DFT results

Formula, Space group, Case, Functional, Remark, Result
Al₄In₂N₃As₃, "P3m1, no. 156", -, r²SCAN, -, volume per atom 18.0 Å³ per atom
Zn₄RhSc, "F4̄3m, no. 216", +2.4% [001] uniaxial strain, r²SCAN, doubtful, direction-averaged optical dielectric constant 28.09; direction-averaged n(0) 5.300